Relaxed structures from a DFT study of Hf on Si's site near the interface of orthorhombic Hf0.5Zr0.5O2(100) on amorphous SiO2

They can include metastable forms and reference structures, such as a clean host or a free molecule. Learned potentials proposed many of the starting structures, and made any amorphous part.

A periodic cell (Hf26O174Si36Zr25, charge -1, net moment 1 μB), relaxed in HSE06:
261
Lattice="11.3069 0 0 0.0483 11.343 0 0 0 25.8547" pbc="T T T"
O 0.503 0.683 0.1
O 9.579 7.402 0.098
O 6.731 1.031 0.205
O 0.506 6.165 0.228
O 5.089 7.655 0.199
O 7.398 8.975 0.185
O 9.338 1.806 0.262
O 2.613 10.812 0.259
O 5.081 4.124 0.371
Hf 1.696 4.675 0.819
Hf 3.653 9.087 0.882
Zr 9.206 3.905 1.163
Zr 4.624 5.815 1.176
Zr 0.062 7.826 1.153
Zr 6.723 10.652 1.327
Zr 2.359 1.271 1.368
Hf 5.918 2.762 1.39
Hf 8 7.399 1.448
Hf 10.33 0.533 1.54
O 11.106 3.713 1.648
O 4.295 1.559 1.779
O 1.938 8.44 1.783
O 8.699 10.785 1.805
O 6.476 6.289 2.138
O 8.88 5.56 2.45
O 5.099 10.086 2.371
O 7.607 3.323 2.515
O 2.98 5.485 2.467
O 9.737 7.939 2.535
O 0.718 1.102 2.574
O 2.082 3.191 2.558
O 4.162 7.783 2.616
O 6.466 0.971 2.81
O 10.938 10.266 2.767
O 0.577 6.554 2.917
O 7.337 8.849 2.878
O 9.693 1.858 3.008
O 5.211 4.052 3.004
O 2.841 11.172 2.978
Zr 0.243 2.907 3.618
Zr 2.381 7.367 3.582
Zr 4.616 0.548 3.689
Zr 7.026 5.076 3.701
Zr 9.219 9.691 3.692
Hf 3.414 4.08 4.01
Hf 10.207 6.381 4.005
Hf 5.571 8.536 3.957
Hf 7.893 1.839 4.099
Hf 1.137 10.909 4.062
O 10.441 4.367 4.44
O 1.309 8.873 4.512
O 3.581 2.041 4.56
O 5.775 6.539 4.583
O 8.142 11.14 4.576
O 2.723 5.833 5.026
O 5.02 10.317 5
O 0.448 1.335 5.067
O 9.541 8.128 5.062
O 7.101 3.531 5.165
O 1.671 3.561 5.244
O 8.394 5.888 5.173
O 3.89 8.099 5.255
O 10.705 10.386 5.328
O 6.147 1.246 5.387
O 6.955 8.835 5.626
O 9.164 2.048 5.738
O 0.165 6.59 5.687
O 2.465 11.137 5.723
O 4.602 4.284 5.772
Zr 9.034 4.086 6.219
Zr 2.292 1.838 6.302
Zr 4.54 6.343 6.278
Zr 0.054 8.64 6.284
Zr 6.848 10.853 6.289
Hf 10.337 0.66 6.642
Hf 1.294 5.153 6.622
Hf 8.084 7.441 6.602
Hf 3.609 9.695 6.61
Hf 5.805 2.89 6.712
O 1.891 8.597 7.138
O 10.927 4.001 7.156
O 6.388 6.284 7.151
O 8.648 10.885 7.207
O 4.084 1.769 7.252
O 0.81 1.149 7.62
O 9.862 7.993 7.638
O 5.367 10.256 7.644
O 3.066 5.696 7.665
O 7.59 3.458 7.777
O 8.73 5.745 7.839
O 1.958 3.419 7.947
O 4.238 8.004 7.871
O 11.003 10.247 7.853
O 6.481 1.185 8.018
O 0.714 6.314 8.32
O 7.488 8.636 8.3
O 9.751 1.78 8.429
O 5.208 4.021 8.436
O 3.044 10.833 8.383
Zr 0.143 2.92 8.934
Zr 6.933 5.243 8.912
Zr 2.473 7.443 8.866
Zr 9.199 9.77 8.896
Zr 4.711 0.649 8.975
Hf 10.179 6.443 9.167
Hf 1.195 10.867 9.153
Hf 3.392 4.059 9.349
Hf 5.68 8.726 9.283
Hf 7.903 1.966 9.357
O 1.209 8.805 9.649
O 5.702 6.65 9.702
O 10.304 4.387 9.836
O 3.516 1.997 10.006
O 8.284 11.311 9.982
O 0.602 1.252 10.134
O 2.725 5.852 10.25
O 9.597 8.181 10.226
O 5.151 10.479 10.261
O 7.291 3.739 10.444
O 8.41 5.998 10.408
O 10.701 10.405 10.372
O 3.884 8.219 10.545
O 6.183 1.481 10.647
O 1.588 3.576 10.639
O 7.033 8.988 10.931
O 11.315 6.581 11.004
O 9.158 2.247 11.149
O 4.65 4.328 11.057
O 2.265 10.891 11.115
Zr 4.468 6.423 11.44
Zr 0.138 8.691 11.425
Zr 2.161 1.593 11.52
Zr 9.044 4.305 11.504
Hf 10.003 0.457 11.67
Zr 6.761 10.996 11.675
Hf 8.245 7.594 11.832
Hf 1.224 5.295 11.854
Hf 5.912 3.078 12.111
O 6.399 6.405 12.157
O 1.826 8.281 12.276
Hf 3.37 9.535 12.256
O 10.859 4.017 12.568
O 8.475 11.153 12.594
O 0.263 1.524 12.651
O 3.006 5.843 12.819
O 9.914 8.223 12.88
O 11.007 10.368 12.928
O 3.479 1.05 12.955
O 8.793 5.848 12.991
O 6.092 1.299 13.146
O 5.17 10.428 13.052
O 7.467 3.849 13.236
O 4.634 7.767 13.166
O 1.915 3.31 13.272
Si 0.304 2.909 13.459
O 7.301 8.328 13.523
O 4.56 3.47 13.588
Si 6.122 7.274 13.562
Si 4.791 0.53 13.763
O 0.813 5.889 13.781
Si 10.4 9.313 14.002
Si 7.831 5.195 14.142
O 2.756 9.9 14.136
Si 2.295 6.155 14.31
Si 3.188 3.547 14.381
O 6.515 6.07 14.619
O 0.372 8.765 14.806
O 11.185 2.717 14.958
Si 1.947 8.964 15.146
O 9.304 9.634 15.142
O 2.908 4.923 15.169
O 2.586 7.472 15.166
O 4.749 0.653 15.392
O 2.906 2.397 15.486
O 8.725 5.005 15.473
O 0.504 0.362 16.14
Si 11.204 1.839 16.313
Si 4.135 1.822 16.357
O 9.622 7.349 16.442
O 5.163 3.078 16.533
Si 9.377 8.947 16.616
O 9.645 1.661 16.693
Si 9.463 5.765 16.709
O 1.911 9.562 16.667
O 10.85 5.009 17.05
Si 0.705 10.482 17.213
O 0.662 2.705 17.446
O 7.976 9.185 17.413
O 10.614 9.654 17.403
O 7.562 3.012 17.476
Si 6.078 3.527 17.786
O 3.664 1.404 17.856
Si 8.835 2.191 17.98
O 6.116 5.123 18.099
O 8.658 5.544 18.075
Si 11.177 3.906 18.208
O 1.054 11.162 18.636
O 8.317 0.91 18.797
O 9.844 3.162 18.808
Si 7.294 8.924 18.866
Si 7.352 5.789 18.953
O 5.519 2.73 19.076
O 5.708 9.201 19.057
O 7.394 7.363 19.221
Si 4.191 1.846 19.341
O 0.732 4.569 19.365
O 3.331 8.607 19.873
O 8.053 9.877 19.931
Si 0.527 10.868 20.133
Si 8.713 11.338 20.075
O 4.564 0.524 20.158
O 10.283 11.183 20.237
O 3.23 2.654 20.374
O 7.404 5.011 20.357
O 1.249 6.935 20.405
Si 4.854 8.812 20.392
O 0.812 9.34 20.464
Si 1.11 5.362 20.719
Si 1.999 8.307 20.772
O 1.22 0.435 21.224
O 2.615 5.008 21.159
O 5.404 7.486 21.158
O 8.136 0.787 21.354
O 5.068 4.191 21.35
Si 3.541 3.776 21.53
O 5.087 9.909 21.572
Si 4.701 0.121 21.72
Si 6.592 4.555 21.672
O 0.082 4.982 21.886
O 7.321 3.22 22.206
O 2.566 8.553 22.259
Si 7.312 1.626 22.422
O 5.817 1.026 22.455
O 3.39 0.33 22.618
Si 1.789 0.43 22.721
O 6.529 5.767 22.741
Si 5.56 7.07 22.725
O 3.282 3.386 23.09
O 4.104 6.779 23.344
O 1.348 1.804 23.426
O 9.495 6.593 23.471
O 1.406 6.809 23.58
Si 2.751 7.662 23.622
O 6.24 8.244 23.643
O 1.25 10.645 23.714
O 8.069 1.397 23.827
Hf 11.254 5.61 23.752
Si 2.128 2.992 24.166
O 1.034 4.104 24.579
Si 8.884 6.32 24.912
O 2.875 8.56 24.936
Si 6.039 8.653 25.179
Si 7.923 1.87 25.335
O 9.632 4.872 25.264
Si 1.151 10.627 25.327
O 7.425 6.353 25.544
O 5.302 10.059 25.58
O 2.589 2.695 25.707
O 7.483 3.348 25.778
O 3.084 5.7 25.815
O 0.159 9.493 25.844

A periodic cell (Hf26O174Si36Zr25, charge +5, net moment 1 μB), relaxed in HSE06:
261
Lattice="11.3069 0 0 0.0483 11.343 0 0 0 25.8547" pbc="T T T"
O 8.907 5.659 0.131
O 9.549 8.046 0.095
O 11.243 10.053 0.062
O 6.691 1.077 0.196
O 0.137 6.478 0.17
O 4.569 7.764 0.221
O 2.434 10.831 0.299
O 9.265 1.902 0.378
O 4.861 4.168 0.364
O 7.064 8.73 0.376
Zr 2.309 1.757 1.012
Hf 1.316 5.056 1.194
Zr 4.566 5.901 1.188
Zr 8.99 3.968 1.267
Zr 11.292 8.435 1.309
Zr 6.794 10.713 1.292
Hf 10.404 0.509 1.432
Hf 5.795 2.788 1.363
Hf 3.618 9.517 1.387
Hf 8.111 7.352 1.517
O 10.927 3.937 1.696
O 1.931 8.367 1.666
O 4.152 1.593 1.808
O 6.472 6.186 1.808
O 8.729 10.709 1.754
O 2.986 5.584 2.41
O 0.844 1.045 2.459
O 7.534 3.308 2.525
O 1.943 3.359 2.481
O 5.328 10.103 2.517
O 9.833 7.865 2.606
O 8.707 5.595 2.719
O 10.986 10.149 2.682
O 6.41 1.026 2.76
O 4.129 7.916 2.768
O 0.624 6.323 2.858
O 9.727 1.746 3.005
O 5.163 4.095 2.967
O 7.457 8.606 3.035
O 2.977 10.725 3.004
Zr 0.179 2.83 3.647
Zr 4.611 0.547 3.725
Zr 2.386 7.353 3.681
Zr 6.922 5.103 3.758
Zr 9.219 9.655 3.776
Hf 3.381 4.062 4.02
Hf 1.192 10.884 4.033
Hf 7.89 1.794 4.082
Hf 10.22 6.304 4.077
Hf 5.625 8.594 4.082
O 3.486 2.018 4.48
O 10.325 4.25 4.478
O 5.792 6.554 4.512
O 1.239 8.811 4.452
O 8.077 11.098 4.535
O 0.45 1.299 5.013
O 2.748 5.807 5.007
O 7.237 3.552 5.092
O 9.527 8.086 5.094
O 5.013 10.358 5.098
O 1.638 3.549 5.236
O 6.141 1.283 5.343
O 8.448 5.804 5.291
O 3.909 8.079 5.327
O 10.705 10.372 5.272
O 9.149 2.03 5.729
O 4.652 4.266 5.684
O 0.203 6.553 5.665
O 6.939 8.841 5.718
O 2.451 11.108 5.685
Zr 2.268 1.811 6.329
Zr 4.533 6.34 6.341
Zr 11.334 8.63 6.321
Zr 9.047 4.074 6.368
Zr 6.811 10.893 6.363
Hf 10.311 0.637 6.654
Hf 5.791 2.89 6.716
Hf 1.303 5.128 6.665
Hf 8.077 7.419 6.661
Hf 3.605 9.695 6.678
O 6.38 6.248 7.131
O 1.864 8.61 7.142
O 4.086 1.76 7.221
O 10.896 4.012 7.165
O 8.636 10.854 7.194
O 0.786 1.131 7.58
O 3.07 5.684 7.636
O 7.579 3.439 7.732
O 9.866 7.953 7.656
O 5.384 10.237 7.734
O 10.978 10.222 7.842
O 8.726 5.698 7.89
O 4.211 7.994 7.905
O 6.468 1.17 7.995
O 1.935 3.409 7.952
O 0.707 6.299 8.311
O 7.486 8.576 8.348
O 9.733 1.792 8.4
O 5.192 4.003 8.402
O 3.035 10.862 8.36
Zr 2.444 7.419 8.899
Zr 9.176 9.739 8.924
Zr 4.713 0.634 9.026
Zr 0.139 2.903 8.985
Zr 6.901 5.227 8.964
Hf 10.188 6.424 9.228
Hf 1.189 10.845 9.153
Hf 5.668 8.706 9.34
Hf 7.899 1.93 9.385
Hf 3.39 4.019 9.395
O 5.684 6.643 9.697
O 1.215 8.792 9.703
O 10.326 4.394 9.858
O 3.533 1.98 10.019
O 8.278 11.285 9.989
O 0.618 1.242 10.085
O 2.716 5.823 10.234
O 9.59 8.171 10.251
O 7.273 3.705 10.409
O 8.4 5.975 10.431
O 10.69 10.397 10.372
O 5.015 10.452 10.384
O 6.174 1.431 10.647
O 3.838 8.196 10.561
O 1.613 3.533 10.663
O 7 8.997 10.941
O 4.657 4.322 11.042
O 0.083 6.637 11.011
O 9.144 2.225 11.128
O 2.248 10.89 11.051
Zr 2.153 1.551 11.547
Zr 8.987 4.289 11.539
Zr 4.43 6.397 11.478
Zr 0.077 8.731 11.459
Hf 9.961 0.435 11.682
Zr 6.74 10.977 11.746
Hf 1.186 5.256 11.87
Hf 8.192 7.564 11.863
Hf 5.861 3.046 12.145
Hf 3.509 9.628 12.135
O 6.357 6.395 12.158
O 1.879 8.428 12.399
O 10.845 4.004 12.476
O 0.264 1.482 12.553
O 8.443 11.156 12.629
O 2.951 5.847 12.818
O 9.859 8.203 12.857
O 10.944 10.325 12.932
O 3.446 0.867 12.969
O 8.747 5.814 13.017
O 6.046 1.274 13.166
O 7.407 3.833 13.216
O 4.597 7.771 13.152
O 5.191 10.373 13.166
Si 0.195 2.855 13.392
O 1.815 3.232 13.374
O 4.44 3.389 13.535
O 7.26 8.307 13.523
Si 6.074 7.262 13.582
Si 4.781 0.495 13.843
O 0.769 5.863 13.771
Si 10.281 9.291 14.016
O 2.513 9.787 13.964
Si 7.767 5.165 14.173
Si 2.243 6.13 14.334
Si 3.124 3.498 14.437
O 6.443 6.041 14.613
O 10.67 2.567 14.686
O 0.226 8.665 14.804
Si 1.78 8.902 15.146
O 9.153 9.626 15.102
O 2.881 4.905 15.172
O 2.5 7.458 15.193
O 4.72 0.607 15.46
O 8.621 4.944 15.511
O 2.94 2.37 15.561
O 0.167 0.245 15.819
Si 10.88 1.721 16.051
O 9.448 7.343 16.378
Si 4.156 1.798 16.451
O 5.243 3.002 16.598
Si 9.201 8.934 16.584
O 1.768 9.682 16.573
O 9.417 1.597 16.682
Si 9.404 5.763 16.692
O 0.564 2.64 16.923
O 10.852 5.075 16.913
Si 0.468 10.547 17.058
O 10.458 9.632 17.344
O 7.812 9.18 17.398
O 7.57 3.034 17.776
Si 11.309 3.827 17.85
Si 6.072 3.56 17.872
O 3.669 1.418 17.966
Si 8.891 2.201 18.08
O 6.121 5.172 18.076
O 8.701 5.539 18.114
O 0.61 0.167 18.369
O 10.066 3.16 18.681
O 1.229 4.311 18.783
Si 7.364 5.798 18.941
Si 7.227 8.912 18.89
O 8.503 0.953 18.997
O 5.392 2.913 19.195
O 5.649 9.152 19.211
O 7.389 7.36 19.259
Si 4.203 1.864 19.445
O 1.745 6.9 19.374
O 0.969 9.4 19.558
Si 1.389 5.42 19.912
O 8.034 9.848 19.925
Si 0.494 10.903 19.864
O 4.699 0.556 20.221
Si 1.843 8.265 20.245
Si 8.766 11.252 20.185
O 7.376 5.018 20.356
O 3.349 8.772 20.397
O 10.314 10.944 20.434
O 3.257 2.604 20.609
Si 4.928 8.846 20.628
O 0.043 5.465 20.819
O 1.311 0.298 21.016
O 2.614 5.08 20.952
O 5.399 7.466 21.359
O 8.139 0.622 21.498
Si 3.541 3.918 21.496
O 5.075 4.258 21.576
Si 6.672 4.538 21.702
O 1.138 8.066 21.7
Si 4.789 0.163 21.789
O 5.279 9.965 21.755
O 7.403 3.183 22.148
Hf 0.118 6.59 22.372
Si 1.802 0.554 22.513
Si 7.358 1.604 22.458
O 3.386 0.328 22.553
O 5.825 1.116 22.583
O 6.715 5.734 22.818
Si 5.611 6.918 22.848
O 1.463 2.076 23.046
O 3.134 3.967 23.319
O 4.198 6.342 23.435
O 1.486 5.875 23.504
O 3.137 8.948 23.601
O 1.183 10.916 23.645
O 9.954 6.628 23.689
O 8.135 1.462 23.877
O 6.057 8.094 23.883
Si 2.947 5.58 24.039
Si 2.28 2.792 24.242
O 2.338 8.505 24.363
O 3.211 1.788 25.048
Si 1.085 10.99 25.242
Si 9.983 6.64 25.262
Si 5.701 8.658 25.333
Si 7.896 1.937 25.355
O 1.554 3.511 25.539
O 2.867 5.714 25.65
O 5.142 10.135 25.747
O 0.499 1.087 25.79
O 7.398 3.419 25.775

A periodic cell (Hf26O174Si36Zr25, charge +4, net moment 2 μB), relaxed in HSE06:
261
Lattice="11.3069 0 0 0.0483 11.343 0 0 0 25.8547" pbc="T T T"
O 8.915 5.654 0.12
O 9.554 8.047 0.096
O 11.246 10.049 0.058
O 6.695 1.076 0.185
O 0.145 6.481 0.162
O 4.577 7.758 0.214
O 2.438 10.83 0.293
O 9.271 1.903 0.36
O 4.867 4.174 0.355
O 7.071 8.731 0.363
Zr 2.311 1.76 1.018
Hf 1.319 5.062 1.202
Zr 4.573 5.901 1.196
Zr 8.995 3.969 1.267
Zr 11.298 8.438 1.316
Zr 6.8 10.715 1.29
Hf 10.404 0.515 1.433
Hf 5.798 2.792 1.36
Hf 3.621 9.519 1.387
Hf 8.115 7.356 1.517
O 10.932 3.941 1.685
O 1.936 8.367 1.658
O 8.734 10.714 1.739
O 4.157 1.597 1.796
O 6.479 6.189 1.8
O 2.989 5.586 2.414
O 0.85 1.047 2.455
O 7.536 3.311 2.519
O 1.946 3.362 2.473
O 5.332 10.104 2.508
O 9.838 7.865 2.607
O 6.413 1.03 2.746
O 8.711 5.597 2.709
O 10.986 10.153 2.674
O 0.627 6.325 2.85
O 4.134 7.915 2.756
O 9.729 1.755 2.99
O 5.165 4.101 2.955
O 7.46 8.613 3.019
O 2.979 10.727 2.993
Zr 4.618 0.55 3.725
Zr 0.186 2.833 3.651
Zr 2.397 7.354 3.687
Zr 6.93 5.105 3.762
Zr 9.226 9.653 3.783
Hf 3.387 4.065 4.027
Hf 1.195 10.885 4.033
Hf 7.892 1.796 4.08
Hf 10.223 6.304 4.081
Hf 5.631 8.596 4.077
O 1.24 8.811 4.435
O 3.485 2.02 4.463
O 10.325 4.249 4.464
O 5.794 6.553 4.5
O 8.081 11.1 4.515
O 0.45 1.301 5.005
O 2.752 5.811 5.011
O 7.237 3.553 5.088
O 9.531 8.085 5.091
O 5.014 10.358 5.077
O 1.64 3.553 5.227
O 6.144 1.284 5.327
O 8.453 5.803 5.281
O 3.913 8.081 5.31
O 10.712 10.371 5.263
O 9.15 2.027 5.718
O 4.655 4.266 5.677
O 0.207 6.55 5.659
O 6.948 8.839 5.696
O 2.452 11.11 5.674
Zr 2.265 1.815 6.33
Zr 4.532 6.347 6.347
Zr 11.341 8.63 6.328
Zr 9.047 4.073 6.374
Zr 6.815 10.892 6.361
Hf 10.311 0.635 6.661
Hf 5.792 2.888 6.718
Hf 1.307 5.132 6.681
Hf 8.076 7.421 6.665
Hf 3.605 9.696 6.671
O 6.379 6.241 7.12
O 1.877 8.589 7.115
O 4.088 1.75 7.189
O 10.899 4.007 7.152
O 8.643 10.842 7.176
O 0.79 1.132 7.573
O 3.081 5.683 7.646
O 9.874 7.946 7.647
O 7.582 3.434 7.728
O 5.38 10.235 7.686
O 10.988 10.225 7.83
O 1.938 3.407 7.944
O 8.718 5.694 7.878
O 4.222 7.991 7.886
O 6.478 1.168 7.978
O 0.711 6.282 8.316
O 7.488 8.575 8.329
O 9.734 1.783 8.388
O 5.186 3.979 8.403
O 3.033 10.846 8.36
Zr 2.467 7.427 8.916
Zr 9.186 9.734 8.932
Zr 4.723 0.636 9.014
Zr 0.144 2.891 8.989
Zr 6.899 5.218 8.972
Hf 10.181 6.411 9.221
Hf 1.191 10.822 9.171
Hf 5.669 8.702 9.34
Hf 7.902 1.925 9.396
Hf 3.383 4.012 9.415
O 1.183 8.771 9.639
O 5.677 6.615 9.69
O 10.282 4.357 9.82
O 3.517 1.968 10.007
O 8.284 11.284 9.966
O 0.625 1.229 10.078
O 9.573 8.159 10.236
O 2.705 5.827 10.25
O 5.119 10.47 10.276
O 7.271 3.704 10.414
O 8.387 5.971 10.43
O 10.693 10.385 10.363
O 3.868 8.193 10.545
O 6.17 1.444 10.645
O 1.6 3.542 10.66
O 7.008 8.973 10.938
O 4.646 4.314 11.046
O 11.301 6.562 11.005
O 9.147 2.218 11.128
O 2.238 10.845 11.114
Zr 8.996 4.286 11.529
Zr 4.417 6.407 11.478
Zr 0.108 8.671 11.459
Zr 2.156 1.528 11.553
Hf 9.956 0.409 11.678
Zr 6.697 10.96 11.733
Hf 1.199 5.285 11.894
Hf 8.206 7.568 11.871
Hf 5.853 3.043 12.163
O 6.345 6.409 12.16
O 1.8 8.233 12.271
Hf 3.325 9.504 12.35
O 0.265 1.489 12.545
O 10.849 4.013 12.478
O 8.423 11.135 12.597
O 2.978 5.824 12.857
O 9.878 8.193 12.879
O 10.952 10.334 12.923
O 3.434 0.976 12.999
O 8.742 5.812 13.016
O 5.143 10.389 13.108
O 6.03 1.269 13.17
O 7.411 3.828 13.22
O 4.58 7.765 13.183
Si 0.209 2.862 13.382
O 1.822 3.257 13.372
O 7.253 8.314 13.529
O 4.47 3.442 13.57
Si 6.07 7.266 13.584
Si 4.752 0.488 13.834
O 0.775 5.872 13.793
Si 10.325 9.295 14.016
Si 7.764 5.163 14.166
O 2.672 9.872 14.182
Si 3.131 3.523 14.439
Si 2.247 6.149 14.359
O 6.446 6.044 14.616
O 10.708 2.563 14.692
O 0.286 8.733 14.818
O 9.179 9.624 15.094
O 2.865 4.913 15.206
O 2.501 7.473 15.224
Si 1.843 8.961 15.213
O 4.727 0.605 15.458
O 8.619 4.94 15.509
O 2.949 2.386 15.561
O 0.173 0.232 15.857
Si 10.904 1.718 16.056
Si 4.161 1.796 16.436
O 9.455 7.341 16.368
O 5.261 2.99 16.6
Si 9.191 8.932 16.569
O 9.43 1.622 16.676
Si 9.408 5.762 16.68
O 1.735 9.643 16.7
O 0.581 2.635 16.941
O 10.853 5.072 16.907
Si 0.438 10.532 17.103
O 7.785 9.16 17.367
O 10.41 9.637 17.377
O 7.579 3.032 17.803
Si 11.319 3.833 17.847
Si 6.078 3.554 17.873
O 3.669 1.426 17.96
Si 8.911 2.208 18.081
O 6.124 5.167 18.072
O 8.706 5.548 18.107
O 0.547 0.169 18.411
O 10.079 3.172 18.688
O 1.234 4.33 18.781
Si 7.367 5.799 18.931
Si 7.213 8.909 18.865
O 8.542 0.949 18.992
O 5.392 2.916 19.199
O 5.638 9.156 19.199
O 7.374 7.361 19.252
Si 4.197 1.871 19.437
O 1.754 6.916 19.384
O 0.926 9.4 19.606
Si 1.388 5.436 19.912
O 8.024 9.849 19.894
Si 0.454 10.905 19.902
O 4.689 0.563 20.219
Si 8.749 11.249 20.186
Si 1.842 8.279 20.26
O 7.381 5.024 20.35
O 3.341 8.812 20.391
O 10.284 10.936 20.506
O 3.254 2.612 20.607
Si 4.922 8.863 20.62
O 0.037 5.483 20.814
O 1.288 0.315 21.029
O 2.603 5.085 20.96
O 5.377 7.479 21.352
O 8.074 0.622 21.476
Si 3.537 3.923 21.497
O 5.069 4.276 21.562
Si 6.666 4.551 21.692
O 1.168 8.056 21.727
O 5.287 9.98 21.746
Si 4.778 0.173 21.787
O 7.389 3.193 22.145
Hf 0.129 6.587 22.382
O 3.374 0.319 22.548
Si 1.793 0.559 22.522
Si 7.332 1.615 22.455
O 5.795 1.14 22.591
O 6.708 5.749 22.805
Si 5.599 6.929 22.841
O 1.463 2.083 23.05
O 3.145 3.963 23.318
O 4.19 6.346 23.427
O 1.484 5.85 23.513
O 3.143 8.957 23.613
O 1.176 10.918 23.648
O 9.959 6.641 23.688
O 8.126 1.468 23.863
O 6.049 8.104 23.872
Si 2.95 5.575 24.046
Si 2.286 2.792 24.246
O 2.34 8.502 24.362
O 3.214 1.783 25.045
Si 1.085 10.991 25.247
Si 7.897 1.938 25.347
Si 9.99 6.643 25.262
Si 5.703 8.658 25.33
O 1.562 3.514 25.538
O 2.873 5.718 25.653
O 5.143 10.134 25.742
O 0.501 1.089 25.789
O 7.401 3.421 25.769
